Within r²SCAN+rVV10, a Cl atom (in BCl2; bonded to B, and to 2 Hf of the surface) of reacted BCl3 (split into BCl2 (on Hf and O) and Cl (on Hf)) on clean monoclinic HfO2(001) surface (coverage 0.95 per nm²) (remark: the surface is metastable, as it has a lower form; other products may be lower) is found to have a d_Cl-B of 2.05 Å, a closest Cl–Hf contact distance to the surface of 2.67 Å, a longest adsorbate–surface Cl–Hf bond of 3.08 Å and a z coordinate relative to the highest non-hydrogen atom of the slab without adsorbate of 1.3 Å.